Computed values

formula; space group; system; method; result
tetragonal BaPd2PAs; P4/mmm; +1% biaxial strain in the (001) plane; DFT-PBE; average volume per atom 22 Å³/atom
orthorhombic AuCu3Sn4; Pmma; -1% biaxial strain in the (001) plane; DFT-PBEsol; average volume per atom 19 Å³/atom
Sc2Zn2CP2; P-6m2; -3.6% biaxial strain in the (0001) plane, other dimensions held; DFT-PBE; "mean distance to the closest neighbouring atom 2.223 Å; shortest center-to-vertex distance in the Sc coordination polyhedron 2.120 Å; d_max from Sc to its first coordination shell 2.801 Å"
orthorhombic InGa3N3Sb; Pmm2; -; DFT-PBE; "lattice constant a 3.263 Å; lattice parameter b 7.883 Å; unit cell dimension c 5.004 Å; volumetric mass density 6.293 g/cm^3; mean distance to the closest neighbouring atom 2.135 Å; shortest center-to-vertex distance in the Sb coordination polyhedron 2.742 Å"
rhombohedral ordered Zn0.5Hg0.5S0.5Se0.5; R3m; +1% uniaxial strain along [11-20]; DFT-PBEsol; average lateral strain -0.341 %
trigonal HfMoC; P3m1; -; revPBE; "density of states within about 0.2 eV of the Fermi energy 0.640 states/eV per atom; mean Fermi velocity ⟨v_F⟩ 2.067 10⁵ m/s"
rhombohedral LuAl3O6; R3; -; DFT-r2SCAN; electron effective mass m* 0.42 m₀
trigonal CrTiNbN3; P-3m1; -; DFT-PBEsol; "lattice constant a 3.008 Å; unit cell dimension c 14.41 Å; volumetric mass density 6.903 g/cm^3; mean distance to the closest neighbouring atom 2.096 Å; shortest center-to-vertex distance in the N coordination polyhedron 2.053 Å; d_max from N to its first coordination shell 2.177 Å"
rhombohedral ZrTa4C5; R-3m; +2.4% uniaxial strain along [0001]; DFT-r2SCAN; "lattice constant a 3.170 Å; unit cell dimension c 40.04 Å; volumetric mass density 12.51 g/cm^3; mean distance to the closest neighbouring atom 2.250 Å; shortest center-to-vertex distance in the Ta coordination polyhedron 2.231 Å; d_max from Ta to its first coordination shell 2.259 Å"
KMgBi; P4/nmm; -; DFT (LDA); electron effective mass m* 0.06 m₀
Tl2Co2B2O7; P-31c; -; PBE+U; largest local magnetic moment (spin contribution) 2.650 μ_B
orthorhombic ordered Si0.5Ge0.5; Pmma; -; DFT-PBEsol; formation energy per atom 0.0 eV per atom
hexagonal molybdenum phosphide (MoP); P-6m2; -0.8% uniaxial strain along [0001]; optB88-vdW; "density of states within about 0.2 eV of the Fermi energy 0.422 states/eV per atom; mean Fermi velocity ⟨v_F⟩ 5.803 10⁵ m/s; strain energy per atom 1.150 meV atom⁻¹; uniaxial tensile stress (negative in compression) -3.069 GPa"
monoclinic CuMn2BiSe4; Cm; -; DFT (LDA); largest local magnetic moment (spin contribution) 3.784 μ_B
double perovskite tricalcium tungstate; -; +1.6% biaxial strain in the (001) plane, other dimensions held; HSE06@PBE; computed minimum direct band gap 5.066 eV
orthorhombic Pr3Ni2Au6Ge3; Pnnm; -; DFT-PBE; average volume per atom 20 Å³/atom